Simulation summary

| formula | symmetry | theory | result |
|---|---|---|---|
| Ba3Hf2PbO9 | P-3m1 | PBEsol0 | elastic constant C33 289.2 GPa; elastic constant C44 103.4 GPa; Poisson's ratio (Hill average) 0.258; longitudinal speed of sound in a polycrystal 5.912 km/s; transverse speed of sound in a polycrystal 3.378 km/s; elastic Debye temperature 458.7 K |
| Ba2 In2 Sr1 | P-3m1, No. 164 | MACE-MPA-0 (machine-learned potential) | lowest optical phonon at the zone centre (negative if imaginary) 51.85 cm⁻¹ |